Formula  Symmetry  Method  Spin polarisation of the current, negative for the minority spin [%]  Lowest plasma frequency of any direction [eV]  Highest plasma frequency of any direction [eV]  Resistivity times mean free path [10⁻¹⁶ Ω m²]  Resistivity times mean free path, along the best axis [10⁻¹⁶ Ω m²]  Resistivity times mean free path, along the worst axis [10⁻¹⁶ Ω m²]
rhombohedral Ru2Y2Te  R-3m  r2SCAN  0.0  1.69  3.65  19.9  14.4  85.1
Zr3Te  I-4  r2SCAN  0.0  1.23  1.47  43.6  40.1  52.9
ZrTi6Nb  R3m  r2SCAN  0.0  3.08  3.15  13.2  13.1  13.2
tetragonal TaTe4  P4/mcc  r2SCAN  0.0  1.98  2.99  42.0  23.1  71.0